Relaxed structures from a DFT study of S on Zn's site at the Zn core of the 30° Shockley partial in ZnS (F-43m)

They can include metastable forms and reference structures, such as a clean host or a free molecule. Learned potentials proposed many of the starting structures, and made any amorphous part.

The defect in the dipole's cell (S289Zn287, charge +2), relaxed in r2SCAN:
576
Lattice="20.4859 -18.6917 0.9476 19.2474 18.6917 -1.1336 0 0 15.2456" pbc="T T T"
Zn 12.667 9.694 -0.459
Zn 25.896 9.736 -0.539
S 12.691 12.053 -0.458
S 25.893 12.054 -0.498
S 21.543 5.826 -0.362
Zn 17.107 6.582 -0.36
Zn 23.724 6.622 -0.432
S 17.096 8.921 -0.397
S 23.708 8.944 -0.45
Zn 19.299 9.703 -0.397
S 19.316 12.039 -0.38
Zn 14.916 12.795 -0.387
Zn 21.516 12.832 -0.412
Zn 21.606 3.497 -0.268
S 21.562 15.166 -0.346
Zn 17.196 15.933 -0.307
Zn 19.604 0.385 -0.065
S 11.009 -0.571 0.01
S 17.43 -0.403 -0.029
S 24.036 -0.39 -0.039
Zn 13.088 0.376 -0.04
S 21.999 -3.499 0.107
Zn 17.57 -2.731 0.119
Zn 24.195 -2.723 0.143
Zn 26.231 0.359 0.084
S 15.388 -3.522 0.213
Zn 15.447 -5.848 0.268
Zn 28.722 -5.783 0.321
S 28.71 -3.387 0.257
S 29.614 0.742 0.316
S 13.264 -6.656 0.403
Zn 11.036 -2.835 0.377
Zn 8.844 -5.876 0.539
Zn 30.944 -2.853 0.527
S 8.839 -3.559 0.609
S 35.457 -3.548 0.632
Zn 4.514 -2.723 0.735
Zn 9.037 0.394 0.746
S 37.816 -0.416 0.754
S 31.38 -0.258 0.79
Zn 35.658 0.397 0.804
S 4.621 -0.387 0.859
Zn 2.446 0.408 0.912
S 35.772 2.722 0.967
Zn 31.609 3.594 1.008
S 9.315 2.697 1.145
Zn 4.831 3.529 1.076
S 29.437 2.647 1.167
S 31.457 5.869 1.151
Zn 7.112 6.63 1.225
Zn 27.001 6.658 1.327
Zn 11.569 3.403 1.429
S 11.556 5.769 1.405
S 27.013 8.963 1.356
Zn 24.807 12.849 1.419
Zn 24.881 3.522 1.54
S 24.84 5.841 1.472
Zn 13.765 6.558 1.495
Zn 20.423 6.599 1.54
S 13.772 8.911 1.454
S 20.406 8.931 1.508
Zn 15.983 9.682 1.506
Zn 22.599 9.724 1.461
S 16.01 12.027 1.519
S 22.611 12.053 1.486
Zn 18.219 12.81 1.53
S 16.096 2.699 1.611
S 22.723 2.709 1.642
Zn 18.293 3.48 1.641
S 18.228 5.814 1.553
S 18.272 15.149 1.594
Zn 20.48 15.951 1.569
S 20.709 -0.408 1.848
Zn 22.88 0.378 1.83
S 14.107 -0.416 1.934
Zn 16.292 0.376 1.855
S 23.099 -15.95 2.012
Zn 18.738 -15.173 2.046
S 18.679 -3.516 2.027
Zn 20.867 -2.738 2.002
S 27.312 -0.336 2.022
S 18.777 -12.844 2.121
S 25.38 -12.825 2.104
Zn 20.984 -12.054 2.091
S 20.99 -9.721 2.121
Zn 23.195 -8.943 2.123
S 23.178 -6.607 2.098
Zn 18.749 -5.845 2.103
Zn 25.381 -5.833 2.137
S 25.332 -3.498 2.059
Zn 14.269 -2.743 2.108
Zn 27.504 -2.614 2.138
Zn 14.429 -12.053 2.198
S 27.622 -9.713 2.184
Zn 16.592 -8.951 2.17
S 16.555 -6.629 2.166
S 29.846 -6.584 2.235
S 14.394 -9.746 2.252
Zn 29.835 -8.954 2.279
Zn 12.142 -5.868 2.304
S 12.094 -3.542 2.317
Zn 9.966 -8.958 2.38
S 9.947 -6.645 2.434
Zn 32.068 -5.86 2.384
S 32.103 -3.472 2.436
Zn 34.363 -2.763 2.53
Zn 7.802 -2.733 2.542
S 5.597 -3.514 2.624
S 7.944 -0.395 2.657
S 34.492 -0.409 2.681
Zn 38.908 0.391 2.67
S 1.347 -0.401 2.805
Zn 5.758 0.408 2.751
Zn 32.399 0.508 2.884
Zn 34.744 3.539 2.892
S 5.945 2.74 2.974
S 32.508 2.795 2.987
Zn 8.182 3.495 3.039
S 8.219 5.838 3.133
Zn 30.356 6.634 3.081
S 28.159 5.817 3.18
S 10.453 8.934 3.25
Zn 10.444 6.573 3.291
Zn 12.665 9.698 3.349
Zn 25.892 9.733 3.268
S 25.89 12.049 3.313
S 12.686 12.058 3.346
S 12.733 2.652 3.393
Zn 27.997 3.551 3.385
S 14.895 5.796 3.413
S 21.541 5.823 3.449
Zn 23.719 6.619 3.381
S 17.094 8.915 3.414
S 23.706 8.941 3.36
Zn 19.296 9.7 3.414
S 19.315 12.037 3.431
Zn 14.909 12.804 3.42
Zn 21.515 12.831 3.399
S 25.923 2.683 3.48
Zn 14.944 3.455 3.493
Zn 21.603 3.495 3.537
Zn 17.102 6.576 3.451
S 21.563 15.165 3.463
Zn 17.186 15.931 3.503
S 19.423 2.706 3.56
Zn 26.037 0.328 3.744
Zn 19.602 0.38 3.737
S 17.429 -0.412 3.755
S 23.899 -0.43 3.796
Zn 13.008 0.359 3.846
S 19.8 -15.967 3.948
Zn 22.01 -15.167 3.922
S 21.975 -3.521 3.924
Zn 24.171 -2.756 3.937
Zn 17.562 -2.74 3.924
S 22.071 -12.833 3.995
Zn 17.698 -12.053 4.035
Zn 24.281 -12.048 4.009
S 24.305 -9.709 4.032
Zn 19.886 -8.95 4.029
S 19.852 -6.621 4.012
Zn 22.051 -5.852 3.998
S 15.382 -3.534 4.005
S 28.735 -3.438 4.047
S 15.491 -12.84 4.102
S 17.684 -9.729 4.073
Zn 26.515 -8.937 4.084
S 26.52 -6.587 4.051
Zn 15.442 -5.859 4.073
Zn 28.727 -5.809 4.128
Zn 13.281 -8.984 4.162
S 13.258 -6.671 4.181
S 11.072 -9.751 4.266
Zn 11.026 -2.838 4.281
Zn 8.841 -5.883 4.356
S 8.831 -3.567 4.436
S 35.443 -3.539 4.433
Zn 30.962 -2.777 4.359
Zn 4.515 -2.72 4.541
S 11.022 -0.563 4.582
S 4.628 -0.383 4.639
S 31.174 -0.402 4.636
S 37.791 -0.418 4.561
Zn 8.951 0.412 4.631
Zn 35.625 0.377 4.615
Zn 2.451 0.406 4.708
S 35.766 2.707 4.785
Zn 4.835 3.525 4.879
Zn 31.466 3.61 4.917
Zn 29.175 0.562 4.998
S 9.294 2.713 4.962
S 31.444 5.898 4.986
Zn 7.113 6.619 5.036
S 29.267 2.818 5.135
Zn 27.024 6.631 5.122
S 27.014 8.941 5.149
Zn 11.558 3.402 5.248
S 11.553 5.768 5.216
Zn 24.801 12.842 5.228
S 24.846 5.84 5.28
Zn 13.763 6.559 5.305
S 13.77 8.913 5.262
S 20.406 8.931 5.318
Zn 15.982 9.684 5.315
Zn 22.599 9.721 5.271
S 16.007 12.031 5.325
S 22.607 12.049 5.296
Zn 18.218 12.811 5.339
S 16.108 2.703 5.42
Zn 24.847 3.524 5.382
S 18.231 5.818 5.364
Zn 20.425 6.6 5.353
S 18.272 15.151 5.401
Zn 20.483 15.954 5.378
S 22.697 2.711 5.469
Zn 18.3 3.487 5.452
S 14.221 -0.434 5.728
S 20.674 -0.409 5.679
S 27.285 -0.403 5.692
Zn 16.365 0.383 5.66
Zn 22.836 0.387 5.683
S 23.102 -15.952 5.82
S 18.666 -3.515 5.842
Zn 20.856 -2.738 5.817
Zn 18.728 -15.177 5.862
S 18.772 -12.848 5.934
S 25.38 -12.829 5.912
Zn 20.979 -12.056 5.905
S 20.989 -9.723 5.933
Zn 23.194 -8.944 5.936
S 23.18 -6.606 5.91
Zn 18.741 -5.844 5.916
Zn 25.384 -5.838 5.945
S 25.341 -3.492 5.864
Zn 14.293 -2.759 5.921
Zn 27.553 -2.754 5.919
Zn 14.414 -12.042 6.02
S 27.621 -9.722 5.996
Zn 16.584 -8.947 5.984
S 16.546 -6.624 5.98
S 29.845 -6.603 6.048
S 14.384 -9.731 6.067
Zn 29.834 -8.967 6.093
Zn 12.165 -5.952 6.112
S 12.159 -3.656 6.122
Zn 9.963 -8.976 6.187
S 9.948 -6.665 6.242
Zn 32.067 -5.876 6.203
S 32.108 -3.514 6.259
Zn 34.349 -2.77 6.344
S 5.579 -3.523 6.434
Zn 7.772 -2.726 6.355
S 7.819 -0.394 6.49
S 34.482 -0.42 6.499
Zn 38.906 0.386 6.473
S 1.354 -0.398 6.61
Zn 5.676 0.424 6.573
Zn 32.338 0.419 6.569
Zn 34.703 3.518 6.696
S 5.931 2.749 6.789
S 32.486 2.733 6.792
Zn 8.173 3.494 6.861
Zn 30.341 6.668 6.909
S 8.216 5.836 6.95
S 28.141 5.897 7.028
Zn 28.109 3.605 7.056
Zn 10.443 6.569 7.105
S 10.453 8.929 7.065
Zn 25.901 9.729 7.069
S 25.895 12.048 7.117
S 12.758 2.671 7.199
S 14.902 5.808 7.223
Zn 23.727 6.623 7.193
S 17.096 8.92 7.223
S 23.71 8.945 7.169
Zn 12.666 9.689 7.163
Zn 19.299 9.702 7.226
S 12.69 12.044 7.164
S 19.316 12.038 7.24
Zn 14.909 12.801 7.231
Zn 21.516 12.83 7.21
S 25.992 2.739 7.283
Zn 14.96 3.471 7.301
S 21.544 5.83 7.263
Zn 17.108 6.582 7.264
S 21.563 15.164 7.273
Zn 17.186 15.933 7.312
S 19.416 2.711 7.38
Zn 21.592 3.505 7.366
S 11.01 -0.572 7.63
S 17.419 -0.405 7.603
S 24.002 -0.402 7.579
Zn 13.088 0.376 7.584
Zn 19.589 0.386 7.577
Zn 26.137 0.433 7.558
Zn 22.012 -15.169 7.731
S 21.995 -3.504 7.73
Zn 17.566 -2.733 7.746
S 19.802 -15.971 7.756
S 22.071 -12.834 7.805
Zn 17.688 -12.059 7.846
Zn 24.282 -12.052 7.819
S 24.305 -9.71 7.844
Zn 19.886 -8.947 7.839
S 19.859 -6.615 7.82
Zn 22.058 -5.84 7.808
S 15.385 -3.525 7.838
Zn 24.192 -2.74 7.752
S 15.483 -12.854 7.909
S 17.684 -9.732 7.881
Zn 26.515 -8.938 7.893
S 26.521 -6.586 7.862
Zn 15.444 -5.851 7.894
Zn 28.733 -5.823 7.94
S 28.747 -3.444 7.863
Zn 13.286 -8.97 7.992
S 13.261 -6.658 8.028
Zn 11.036 -2.836 7.999
S 11.076 -9.719 8.087
Zn 8.844 -5.879 8.158
S 8.839 -3.561 8.23
S 35.447 -3.543 8.243
Zn 30.985 -2.78 8.171
Zn 4.515 -2.725 8.356
S 37.79 -0.416 8.366
Zn 9.039 0.392 8.368
Zn 35.617 0.378 8.411
S 4.623 -0.389 8.479
S 31.181 -0.404 8.454
Zn 2.449 0.407 8.528
S 35.763 2.708 8.585
Zn 4.833 3.528 8.697
Zn 31.468 3.594 8.714
S 9.316 2.695 8.768
S 31.448 5.89 8.791
Zn 7.111 6.627 8.848
S 29.257 2.859 8.937
Zn 27.016 6.674 8.947
Zn 29.242 0.611 8.955
S 11.556 5.768 9.029
S 27.012 8.981 8.97
Zn 24.811 12.844 9.037
Zn 11.569 3.403 9.053
S 24.848 5.851 9.095
Zn 13.765 6.557 9.118
S 13.772 8.909 9.077
S 20.41 8.933 9.131
Zn 15.983 9.682 9.126
Zn 22.606 9.722 9.085
S 16.009 12.026 9.135
S 22.614 12.052 9.108
Zn 18.219 12.809 9.149
S 16.097 2.703 9.238
Zn 24.874 3.534 9.189
S 18.231 5.818 9.178
Zn 20.428 6.601 9.169
S 18.273 15.148 9.207
Zn 20.481 15.95 9.187
S 22.722 2.716 9.272
Zn 18.294 3.485 9.274
S 20.724 -0.402 9.479
S 27.311 -0.382 9.482
Zn 16.29 0.38 9.486
Zn 22.892 0.392 9.472
S 23.103 -15.951 9.631
Zn 20.874 -2.733 9.628
S 14.107 -0.413 9.561
Zn 18.723 -15.176 9.665
S 18.772 -12.846 9.742
S 25.38 -12.826 9.726
Zn 20.979 -12.053 9.714
S 20.99 -9.719 9.743
Zn 23.195 -8.938 9.746
S 23.184 -6.598 9.721
Zn 18.752 -5.841 9.727
S 18.686 -3.512 9.651
S 25.351 -3.482 9.678
Zn 14.271 -2.739 9.733
Zn 27.56 -2.742 9.729
Zn 14.414 -12.053 9.828
S 27.621 -9.716 9.808
Zn 16.593 -8.949 9.794
S 16.56 -6.626 9.79
Zn 25.388 -5.832 9.757
S 14.397 -9.742 9.878
Zn 29.836 -8.964 9.905
S 29.849 -6.599 9.865
Zn 12.144 -5.862 9.928
S 12.095 -3.537 9.94
Zn 9.967 -8.946 10.004
Zn 32.073 -5.875 10.015
S 9.948 -6.633 10.056
S 32.117 -3.513 10.08
S 5.599 -3.517 10.245
Zn 34.358 -2.77 10.152
Zn 7.803 -2.734 10.163
S 7.945 -0.396 10.279
S 34.498 -0.421 10.312
Zn 38.915 0.391 10.268
S 1.353 -0.402 10.418
Zn 5.759 0.408 10.372
Zn 32.356 0.424 10.372
Zn 34.715 3.522 10.499
S 5.946 2.74 10.596
S 32.502 2.738 10.593
Zn 8.182 3.495 10.662
Zn 30.344 6.672 10.706
Zn 28.1 3.633 10.834
S 8.219 5.839 10.756
S 28.138 5.924 10.842
Zn 10.444 6.573 10.916
S 10.453 8.935 10.879
Zn 25.898 9.736 10.892
S 25.892 12.054 10.936
S 12.733 2.655 11.018
S 14.896 5.799 11.037
Zn 23.734 6.617 11.013
S 17.094 8.919 11.036
S 23.712 8.941 10.986
Zn 12.667 9.69 10.976
Zn 19.298 9.703 11.037
S 12.692 12.046 10.978
Zn 14.915 12.794 11.041
Zn 21.517 12.832 11.02
S 25.998 2.743 11.094
Zn 14.943 3.458 11.118
S 21.55 5.827 11.076
Zn 17.102 6.579 11.075
S 19.316 12.039 11.052
S 21.563 15.166 11.083
Zn 17.197 15.928 11.121
S 19.435 2.713 11.189
Zn 21.618 3.5 11.178
S 17.442 -0.404 11.38
S 24.018 -0.396 11.386
Zn 19.617 0.387 11.368
Zn 26.161 0.437 11.379
Zn 22.016 -15.164 11.538
S 22.002 -3.499 11.544
Zn 17.57 -2.732 11.547
Zn 13.007 0.362 11.471
S 19.809 -15.968 11.557
S 22.074 -12.83 11.615
Zn 24.283 -12.043 11.63
S 19.864 -6.61 11.635
Zn 22.063 -5.835 11.622
S 15.389 -3.525 11.628
Zn 24.198 -2.731 11.569
S 15.49 -12.85 11.721
Zn 17.695 -12.055 11.656
S 17.689 -9.728 11.695
S 24.308 -9.702 11.654
Zn 19.89 -8.943 11.652
Zn 26.518 -8.93 11.705
S 26.526 -6.576 11.674
Zn 15.45 -5.85 11.695
S 28.753 -3.424 11.674
Zn 13.29 -8.968 11.785
S 13.266 -6.656 11.804
Zn 28.736 -5.805 11.751
S 11.079 -9.714 11.894
Zn 11.026 -2.834 11.905
Zn 8.842 -5.877 11.98
S 35.459 -3.552 12.048
Zn 30.99 -2.747 11.976
S 8.831 -3.562 12.06
Zn 4.516 -2.721 12.162
S 11.021 -0.559 12.209
S 37.835 -0.423 12.17
Zn 35.679 0.38 12.188
S 4.629 -0.384 12.26
S 31.197 -0.377 12.277
Zn 2.452 0.407 12.326
Zn 8.949 0.413 12.254
S 35.794 2.708 12.378
Zn 4.836 3.528 12.501
Zn 31.475 3.616 12.497
S 9.292 2.714 12.586
S 31.46 5.909 12.593
S 29.266 2.906 12.699
Zn 7.115 6.626 12.658
S 11.553 5.769 12.841
Zn 27.02 6.662 12.77
S 27.011 8.97 12.791
Zn 11.556 3.403 12.871
S 24.856 5.835 12.916
Zn 13.763 6.558 12.93
S 13.772 8.911 12.89
S 20.408 8.934 12.942
Zn 15.984 9.683 12.939
Zn 22.602 9.723 12.895
S 22.608 12.051 12.92
Zn 24.803 12.843 12.853
Zn 29.315 0.669 13.037
S 16.11 2.707 13.043
Zn 24.91 3.511 13.029
S 18.233 5.822 12.987
Zn 20.427 6.603 12.976
S 16.011 12.029 12.951
Zn 18.221 12.812 12.963
S 18.276 15.152 13.025
Zn 20.486 15.955 13.001
S 22.743 2.714 13.091
Zn 18.302 3.491 13.075
S 14.224 -0.429 13.35
S 20.728 -0.395 13.29
S 27.3 -0.354 13.296
Zn 16.367 0.387 13.282
Zn 22.909 0.387 13.291
S 23.103 -15.95 13.44
Zn 20.872 -2.726 13.439
Zn 18.748 -15.172 13.47
S 25.383 -12.825 13.533
Zn 20.986 -12.049 13.526
S 23.188 -6.595 13.533
Zn 18.751 -5.834 13.538
S 18.681 -3.504 13.462
S 25.352 -3.474 13.492
Zn 14.296 -2.754 13.543
Zn 27.551 -2.697 13.527
S 18.782 -12.843 13.553
Zn 14.424 -12.033 13.632
S 20.995 -9.716 13.555
S 27.624 -9.714 13.618
Zn 16.593 -8.939 13.604
Zn 23.2 -8.934 13.558
S 16.555 -6.615 13.602
Zn 25.39 -5.821 13.569
S 14.394 -9.722 13.687
Zn 29.835 -8.952 13.718
S 29.846 -6.581 13.681
Zn 12.168 -5.945 13.735
S 12.162 -3.649 13.746
Zn 9.964 -8.961 13.814
Zn 32.074 -5.871 13.823
S 9.951 -6.651 13.868
S 32.125 -3.496 13.886
Zn 34.386 -2.79 13.962
Zn 7.771 -2.724 13.979
Zn 32.542 0.426 14.047
S 5.578 -3.522 14.058
S 7.817 -0.392 14.114
S 34.624 -0.449 14.105
Zn 38.919 0.389 14.095
S 1.364 -0.397 14.234
Zn 5.673 0.425 14.196
S 32.57 2.735 14.339
Zn 34.77 3.537 14.289
S 5.928 2.751 14.412
Zn 8.171 3.496 14.484
Zn 30.359 6.671 14.51
Zn 28.138 3.631 14.6
S 8.216 5.84 14.573
S 28.157 5.908 14.675
Zn 10.442 6.574 14.728
S 10.454 8.936 14.687
S 12.757 2.672 14.821
S 14.902 5.808 14.847
S 26.057 2.707 14.93
Zn 14.959 3.471 14.923
S 19.425 2.711 14.995
S 19.806 -15.968 15.377
Zn 22.016 -15.167 15.353
S 22.076 -12.832 15.427
Zn 24.286 -12.048 15.441
S 19.863 -6.61 15.443
Zn 22.062 -5.834 15.433
S 15.501 -12.841 15.524
Zn 17.706 -12.048 15.466
S 17.691 -9.724 15.503
S 24.31 -9.706 15.465
Zn 19.892 -8.941 15.462
Zn 26.519 -8.929 15.516
S 26.523 -6.575 15.485
Zn 13.291 -8.967 15.609
S 11.082 -9.719 15.708
